{"formula": "CuAl2 (copper dialuminide)", "sg": "No. 140", "case": "substrate-free layer, 0.75 nm thick, parallel to the (101) plane, 12 atomic layers, both faces Al-terminated and cut 0.34 Å above the next Cu layer, with 4.3 H atoms/nm² adsorbed in an ordered layer on the top face, 300 K, current along [010]", "xc": "r2SCAN", "remark": "not checked against measurements", "ballistic conductance per width (Fermi level shifted by -0.2 eV) [G₀/nm]": 5.29, "ballistic conductance per width (Fermi level shifted by -0.1 eV) [G₀/nm]": 4.56, "ballistic conductance per width (Fermi level shifted by +0.1 eV) [G₀/nm]": 5.51, "ballistic conductance per width (Fermi level shifted by +0.2 eV) [G₀/nm]": 5.24}
{"formula": "CoAl (cobalt aluminide)", "sg": "No. 221", "case": "substrate-free layer, 0.2 nm thick, parallel to the (110) plane, 1 atomic layer, 300 K, current along [001]", "xc": "PBEsol", "remark": "not checked against measurements", "ballistic conductance per width [G₀/nm]": 3.64, "ballistic conductance per cross-sectional area [×10¹⁵ S/m²]": 1.41, "ratio to the bulk's ballistic conductance per area": 2.90, "ratio to the bulk's conductivity (at the same constant relaxation time)": 1.85, "share of the ballistic conductance in the majority spin channel [%]": 36}
{"formula": "W (tungsten)", "sg": "No. 229", "case": "substrate-free layer, 0.45 nm thick, parallel to the (110) plane, 2 atomic layers, 300 K, current along [001]", "xc": "RPBE on rescaled r2SCAN geometries", "remark": "not checked against measurements", "ballistic conductance per width (Fermi level shifted by -0.2 eV) [G₀/nm]": 8.37, "ballistic conductance per width (Fermi level shifted by -0.1 eV) [G₀/nm]": 8.79, "ballistic conductance per width (Fermi level shifted by +0.1 eV) [G₀/nm]": 8.89, "ballistic conductance per width (Fermi level shifted by +0.2 eV) [G₀/nm]": 8.90}
{"formula": "NbAs (niobium arsenide)", "sg": "No. 109", "case": "substrate-free layer, 0.59 nm thick, parallel to the (001) plane, 4 atomic layers, unlike faces with the top one Nb-terminated, with 8.3 O atoms/nm² adsorbed in an ordered layer on the top face, 300 K, current along the more conductive in-plane <100> axis", "xc": "PBEsol on rescaled r2SCAN geometries", "remark": "not checked against measurements", "ballistic conductance per width (Fermi level shifted by -0.2 eV) [G₀/nm]": 3.48, "ballistic conductance per width (Fermi level shifted by -0.1 eV) [G₀/nm]": 3.76, "ballistic conductance per width (Fermi level shifted by +0.1 eV) [G₀/nm]": 4.07, "ballistic conductance per width (Fermi level shifted by +0.2 eV) [G₀/nm]": 4.12}
{"formula": "Cu (copper)", "sg": "No. 225", "case": "substrate-free layer, 0.72 nm thick, parallel to the (100) plane, 4 atomic layers, with 7.8 Cl atoms/nm² adsorbed in an ordered layer on the top face, 300 K, current along [001]", "xc": "r2SCAN", "remark": "not checked against measurements", "ballistic conductance per width (Fermi level shifted by -0.2 eV) [G₀/nm]": 6.80, "ballistic conductance per width (Fermi level shifted by -0.1 eV) [G₀/nm]": 7.09, "ballistic conductance per width (Fermi level shifted by +0.1 eV) [G₀/nm]": 5.86, "ballistic conductance per width (Fermi level shifted by +0.2 eV) [G₀/nm]": 5.36}
{"formula": "CoSi2 (cobalt disilicide)", "sg": "No. 225", "case": "substrate-free layer, 4.91 nm thick, parallel to the (111) plane, 48 atomic layers, both faces Si-terminated and cut 0.77 Å above the next Co layer, 300 K, current along [1-21]", "xc": "RPBE on rescaled r2SCAN geometries", "remark": "not checked against measurements", "ballistic conductance per width (Fermi level shifted by -0.2 eV) [G₀/nm]": 51.4, "ballistic conductance per width (Fermi level shifted by -0.1 eV) [G₀/nm]": 48.9, "ballistic conductance per width (Fermi level shifted by +0.1 eV) [G₀/nm]": 44.3, "ballistic conductance per width (Fermi level shifted by +0.2 eV) [G₀/nm]": 41.8}
{"formula": "Nb", "sg": "Im-3m", "case": "free-standing 0.94 nm thick (110) film, 4 atomic layers, 300 K, current along [001]", "xc": "PBEsol on rescaled r2SCAN geometries", "remark": "not checked against measurements", "ballistic conductance per width (Fermi level shifted by -0.2 eV) [G₀/nm]": 21.4, "ballistic conductance per width (Fermi level shifted by -0.1 eV) [G₀/nm]": 21.3, "ballistic conductance per width (Fermi level shifted by +0.1 eV) [G₀/nm]": 19.1, "ballistic conductance per width (Fermi level shifted by +0.2 eV) [G₀/nm]": 17.8}
{"formula": "Al3Sc (scandium trialuminide)", "sg": "No. 221", "case": "substrate-free layer, 0.94 nm thick, parallel to the (111) plane, 4 atomic layers, 300 K, current along [10-1]", "xc": "r2SCAN", "remark": "not checked against measurements", "ballistic conductance per width (Fermi level shifted by -0.2 eV) [G₀/nm]": 4.51, "ballistic conductance per width (Fermi level shifted by -0.1 eV) [G₀/nm]": 5.47, "ballistic conductance per width (Fermi level shifted by +0.1 eV) [G₀/nm]": 5.60, "ballistic conductance per width (Fermi level shifted by +0.2 eV) [G₀/nm]": 4.84}
{"formula": "Ru (ruthenium metal)", "sg": "No. 194", "case": "substrate-free layer, 0.64 nm thick, parallel to the (0001) plane, 3 atomic layers, with 7.9 Cl atoms/nm² adsorbed in an ordered layer on the top face, 300 K, current along [1-100]", "xc": "PBEsol on rescaled r2SCAN geometries", "remark": "not checked against measurements; the adsorbed atoms are so close that they probably repel and overlap", "ballistic conductance per width (Fermi level shifted by -0.2 eV) [G₀/nm]": 12.5, "ballistic conductance per width (Fermi level shifted by -0.1 eV) [G₀/nm]": 12.6, "ballistic conductance per width (Fermi level shifted by +0.1 eV) [G₀/nm]": 11.9, "ballistic conductance per width (Fermi level shifted by +0.2 eV) [G₀/nm]": 12.0}
{"formula": "Co (cobalt)", "sg": "No. 225", "case": "substrate-free layer, 1.4 nm thick, parallel to the (111) plane, 7 atomic layers, 300 K, current along [1-21]", "xc": "PBEsol", "remark": "not checked against measurements", "ballistic conductance per width [G₀/nm]": 24.3, "ballistic conductance per cross-sectional area [×10¹⁵ S/m²]": 1.34, "ratio to the bulk's ballistic conductance per area": 0.801, "ratio to the bulk's conductivity (at the same constant relaxation time)": 0.797, "share of the ballistic conductance in the majority spin channel [%]": 37}
{"formula": "NiAl (nickel monoaluminide)", "sg": "No. 221", "case": "substrate-free layer, 0.74 nm thick, parallel to the (111) plane, 9 atomic layers, both faces Al-terminated, with 7.1 N atoms/nm² adsorbed in an ordered layer on the top face, 300 K, current along [1-21]", "xc": "RPBE on rescaled r2SCAN geometries", "remark": "not checked against measurements", "ballistic conductance per width (Fermi level shifted by -0.2 eV) [G₀/nm]": 4.72, "ballistic conductance per width (Fermi level shifted by -0.1 eV) [G₀/nm]": 5.62, "ballistic conductance per width (Fermi level shifted by +0.1 eV) [G₀/nm]": 4.88, "ballistic conductance per width (Fermi level shifted by +0.2 eV) [G₀/nm]": 4.73}
{"formula": "IrAl", "sg": "Pm-3m", "case": "free-standing 1.06 nm thick (110) film, 5 atomic layers, with 7.9 Cl atoms/nm² adsorbed in an ordered layer on the top face, 300 K, current along [1-10]", "xc": "r2SCAN", "remark": "not checked against measurements; the adsorbed atoms are so close that they probably repel and overlap", "ballistic conductance per width [G₀/nm]": 4.79, "ballistic conductance per cross-sectional area [×10¹⁵ S/m²]": 0.351, "ratio to the bulk's ballistic conductance per area": 1.15, "ratio to the bulk's conductivity (at the same constant relaxation time)": 0.755, "ratio to the clean film's ballistic conductance (along the same crystal direction)": 0.663}
{"formula": "Al (aluminum)", "sg": "No. 225", "case": "substrate-free layer, 0.4 nm thick, parallel to the (100) plane, 2 atomic layers, 300 K, current along [001]", "xc": "RPBE on rescaled r2SCAN geometries", "remark": "not checked against measurements", "ballistic conductance per width [G₀/nm]": 8.91, "ballistic conductance per cross-sectional area [×10¹⁵ S/m²]": 1.70, "ratio to the bulk's ballistic conductance per area": 1.11, "ratio to the bulk's conductivity (at the same constant relaxation time)": 0.976}
{"formula": "Os (osmium)", "sg": "No. 194", "case": "substrate-free layer, 4.97 nm thick, parallel to the (0001) plane, 23 atomic layers, 300 K, current along [1-100]", "xc": "PBEsol on rescaled r2SCAN geometries", "remark": "not checked against measurements", "ballistic conductance per width (Fermi level shifted by -0.2 eV) [G₀/nm]": 75.3, "ballistic conductance per width (Fermi level shifted by -0.1 eV) [G₀/nm]": 74.8, "ballistic conductance per width (Fermi level shifted by +0.1 eV) [G₀/nm]": 77.1, "ballistic conductance per width (Fermi level shifted by +0.2 eV) [G₀/nm]": 76.6}
{"formula": "Rh", "sg": "Fm-3m", "case": "free-standing 1.32 nm thick (111) film, 6 atomic layers, 300 K, current along [1-21]", "xc": "PBEsol + non-self-consistent spin-orbit coupling on rescaled r2SCAN geometries", "remark": "not checked against measurements; functionals differ widely on its moments", "ballistic conductance per width (Fermi level shifted by -0.2 eV) [G₀/nm]": 33.4, "ballistic conductance per width (Fermi level shifted by -0.1 eV) [G₀/nm]": 33.0, "ballistic conductance per width (Fermi level shifted by +0.1 eV) [G₀/nm]": 29.7, "ballistic conductance per width (Fermi level shifted by +0.2 eV) [G₀/nm]": 29.0}
{"formula": "Ta (tantalum metal)", "sg": "No. 229", "case": "substrate-free layer, 0.48 nm thick, parallel to the (111) plane, 5 atomic layers, 300 K, current along [10-1]", "xc": "PBEsol on rescaled r2SCAN geometries", "remark": "not checked against measurements; functionals differ widely on its moments", "ballistic conductance per width [G₀/nm]": 5.11, "ballistic conductance per cross-sectional area [×10¹⁵ S/m²]": 0.836, "ratio to the bulk's ballistic conductance per area": 0.466, "ratio to the bulk's conductivity (at the same constant relaxation time)": 0.271}
{"formula": "MoSi2 (molybdenum disilicide)", "sg": "No. 139", "case": "substrate-free layer, 0.91 nm thick, parallel to the (110) plane, 4 atomic layers, 300 K, current along [1-1-1]", "xc": "r2SCAN", "remark": "not checked against measurements", "ballistic conductance per width (Fermi level shifted by -0.2 eV) [G₀/nm]": 6.07, "ballistic conductance per width (Fermi level shifted by -0.1 eV) [G₀/nm]": 5.11, "ballistic conductance per width (Fermi level shifted by +0.1 eV) [G₀/nm]": 4.30, "ballistic conductance per width (Fermi level shifted by +0.2 eV) [G₀/nm]": 4.35}
{"formula": "NiSi (nickel monosilicide)", "sg": "No. 62", "case": "substrate-free layer, 1.34 nm thick, parallel to the (010) plane, 8 atomic layers, 300 K, current along [100]", "xc": "r2SCAN", "remark": "not checked against measurements", "ballistic conductance per width (Fermi level shifted by -0.2 eV) [G₀/nm]": 8.25, "ballistic conductance per width (Fermi level shifted by -0.1 eV) [G₀/nm]": 9.20, "ballistic conductance per width (Fermi level shifted by +0.1 eV) [G₀/nm]": 10.9, "ballistic conductance per width (Fermi level shifted by +0.2 eV) [G₀/nm]": 10.7}
{"formula": "Ir", "sg": "Fm-3m", "case": "free-standing 3.08 nm thick (100) film, 16 atomic layers, 300 K, current along [011]", "xc": "r2SCAN", "remark": "not checked against measurements", "ballistic conductance per width [G₀/nm]": 65.6, "ballistic conductance per cross-sectional area [×10¹⁵ S/m²]": 1.65, "ratio to the bulk's ballistic conductance per area": 0.822, "ratio to the bulk's conductivity (at the same constant relaxation time)": 0.701}
{"formula": "RuSi (ruthenium monosilicide)", "sg": "No. 221", "case": "substrate-free layer, 1.24 nm thick, parallel to the (110) plane, 6 atomic layers, 300 K, current along [001]", "xc": "PBEsol on rescaled r2SCAN geometries", "remark": "not checked against measurements", "ballistic conductance per width (Fermi level shifted by -0.2 eV) [G₀/nm]": 12.7, "ballistic conductance per width (Fermi level shifted by -0.1 eV) [G₀/nm]": 12.5, "ballistic conductance per width (Fermi level shifted by +0.1 eV) [G₀/nm]": 11.7, "ballistic conductance per width (Fermi level shifted by +0.2 eV) [G₀/nm]": 11.2}
{"formula": "NbSi2 (niobium disilicide)", "sg": "No. 180", "case": "substrate-free layer, 0.44 nm thick, parallel to the (0001) plane, 2 atomic layers, 300 K, current along [10-10]", "xc": "r2SCAN", "remark": "not checked against measurements", "ballistic conductance per width (Fermi level shifted by -0.2 eV) [G₀/nm]": 3.43, "ballistic conductance per width (Fermi level shifted by -0.1 eV) [G₀/nm]": 4.02, "ballistic conductance per width (Fermi level shifted by +0.1 eV) [G₀/nm]": 4.38, "ballistic conductance per width (Fermi level shifted by +0.2 eV) [G₀/nm]": 3.75}
{"formula": "ZrN (zirconium mononitride)", "sg": "No. 225", "case": "substrate-free layer, 1.83 nm thick, parallel to the (100) plane, 8 atomic layers, 300 K, current along [001]", "xc": "PBEsol on rescaled r2SCAN geometries", "remark": "not checked against measurements", "ballistic conductance per width [G₀/nm]": 22.6, "ballistic conductance per cross-sectional area [×10¹⁵ S/m²]": 0.962, "ratio to the bulk's ballistic conductance per area": 0.909, "ratio to the bulk's conductivity (at the same constant relaxation time)": 0.831}
{"formula": "Al3Ti", "sg": "I4/mmm", "case": "free-standing 0.46 nm thick (112) film, D022 structure, 2 atomic layers, 300 K, current along [1-10]", "xc": "r2SCAN", "remark": "not checked against measurements; magnetic here, unlike the bulk, perhaps spuriously; functionals differ widely on its moments", "ballistic conductance per width (Fermi level shifted by -0.2 eV) [G₀/nm]": 1.67, "ballistic conductance per width (Fermi level shifted by -0.1 eV) [G₀/nm]": 1.65, "ballistic conductance per width (Fermi level shifted by +0.1 eV) [G₀/nm]": 2.13, "ballistic conductance per width (Fermi level shifted by +0.2 eV) [G₀/nm]": 2.23}
{"formula": "MoP (molybdenum phosphide)", "sg": "No. 187", "case": "substrate-free layer, 1.11 nm thick, parallel to the (0001) plane, 7 atomic layers, both faces Mo-terminated, with 5.5 H atoms/nm² adsorbed in an ordered layer on the top face, 300 K, current along [11-20]", "xc": "RPBE on rescaled r2SCAN geometries", "remark": "not checked against measurements", "ballistic conductance per width (Fermi level shifted by -0.2 eV) [G₀/nm]": 9.29, "ballistic conductance per width (Fermi level shifted by -0.1 eV) [G₀/nm]": 9.32, "ballistic conductance per width (Fermi level shifted by +0.1 eV) [G₀/nm]": 8.17, "ballistic conductance per width (Fermi level shifted by +0.2 eV) [G₀/nm]": 7.04}
{"formula": "TiN (titanium mononitride)", "sg": "No. 225", "case": "substrate-free layer, 0.21 nm thick, parallel to the (100) plane, 1 atomic layer, 300 K, current along [001]", "xc": "PBEsol on rescaled r2SCAN geometries", "remark": "not checked against measurements", "ballistic conductance per width [G₀/nm]": 3.42, "ballistic conductance per cross-sectional area [×10¹⁵ S/m²]": 1.26, "ratio to the bulk's ballistic conductance per area": 1.11, "ratio to the bulk's conductivity (at the same constant relaxation time)": 0.641, "share of the ballistic conductance in the majority spin channel [%]": 87}
{"formula": "NiSi2 (nickel disilicide)", "sg": "No. 225", "case": "substrate-free layer, 2.18 nm thick, parallel to the (111) plane, 21 atomic layers, both faces Si-terminated and cut 0.78 Å above the next Ni layer, 300 K, current along [10-1]", "xc": "PBEsol on rescaled r2SCAN geometries", "remark": "not checked against measurements", "ballistic conductance per width [G₀/nm]": 14.5, "ballistic conductance per cross-sectional area [×10¹⁵ S/m²]": 0.514, "ratio to the bulk's ballistic conductance per area": 0.881, "ratio to the bulk's conductivity (at the same constant relaxation time)": 0.679}
{"formula": "WC (tungsten carbide)", "sg": "No. 187", "case": "substrate-free layer, 0.44 nm thick, parallel to the (11-20) plane, 3 atomic layers, 300 K, current along [0001]", "xc": "PBEsol + non-self-consistent spin-orbit coupling on rescaled r2SCAN geometries", "remark": "not checked against measurements; functionals differ widely on its moments", "ballistic conductance per width [G₀/nm]": 6.61, "ballistic conductance per cross-sectional area [×10¹⁵ S/m²]": 1.18, "ratio to the bulk's ballistic conductance per area": 4.92, "ratio to the bulk's conductivity (at the same constant relaxation time)": 3.97}
{"formula": "TiSi (titanium monosilicide)", "sg": "No. 62", "case": "substrate-free layer, 0.54 nm thick, parallel to the (010) plane, 3 atomic layers, 300 K, current along [100]", "xc": "RPBE on rescaled r2SCAN geometries", "remark": "not checked against measurements", "ballistic conductance per width (Fermi level shifted by -0.2 eV) [G₀/nm]": 2.93, "ballistic conductance per width (Fermi level shifted by -0.1 eV) [G₀/nm]": 1.74, "ballistic conductance per width (Fermi level shifted by +0.1 eV) [G₀/nm]": 1.88, "ballistic conductance per width (Fermi level shifted by +0.2 eV) [G₀/nm]": 2.37}
{"formula": "Ag (elemental silver)", "sg": "No. 225", "case": "substrate-free layer, 0.47 nm thick, parallel to the (111) plane, 2 atomic layers, 300 K, current along [1-21]", "xc": "r2SCAN", "remark": "not checked against measurements", "ballistic conductance per width [G₀/nm]": 5.70, "ballistic conductance per cross-sectional area [×10¹⁵ S/m²]": 0.931, "ratio to the bulk's ballistic conductance per area": 1.07, "ratio to the bulk's conductivity (at the same constant relaxation time)": 1.05}
{"formula": "TaN (tantalum mononitride)", "sg": "No. 187", "case": "substrate-free layer, 0.43 nm thick, parallel to the (0001) plane, 3 atomic layers, both faces Ta-terminated, 300 K, current along [1-100]", "xc": "r2SCAN", "remark": "not checked against measurements; magnetic here, unlike the bulk, perhaps spuriously; functionals differ widely on its moments", "ballistic conductance per width (Fermi level shifted by -0.2 eV) [G₀/nm]": 8.56, "ballistic conductance per width (Fermi level shifted by -0.1 eV) [G₀/nm]": 7.37, "ballistic conductance per width (Fermi level shifted by +0.1 eV) [G₀/nm]": 5.98, "ballistic conductance per width (Fermi level shifted by +0.2 eV) [G₀/nm]": 5.00}
{"formula": "VSi2", "sg": "P6222", "case": "free-standing 0.74 nm thick (10-10) film, 11 atomic layers, both faces Si-terminated and cut 0.64 Å above the next Si layer, 300 K, current along [1-210]", "xc": "PBEsol on rescaled r2SCAN geometries", "remark": "not checked against measurements", "ballistic conductance per width [G₀/nm]": 2.53, "ballistic conductance per cross-sectional area [×10¹⁵ S/m²]": 0.264, "ratio to the bulk's ballistic conductance per area": 0.615, "ratio to the bulk's conductivity (at the same constant relaxation time)": 0.514}
{"formula": "Mo (molybdenum)", "sg": "No. 229", "case": "substrate-free layer, 1.12 nm thick, parallel to the (110) plane, 5 atomic layers, with 7.1 H atoms/nm² adsorbed in an ordered layer on the top face, 300 K, current along [1-1-1]", "xc": "RPBE on rescaled r2SCAN geometries", "remark": "not checked against measurements", "ballistic conductance per width [G₀/nm]": 17.0, "ballistic conductance per cross-sectional area [×10¹⁵ S/m²]": 1.17, "ratio to the bulk's ballistic conductance per area": 0.961, "ratio to the bulk's conductivity (at the same constant relaxation time)": 0.666, "ratio to the clean film's ballistic conductance (along the same crystal direction)": 0.864}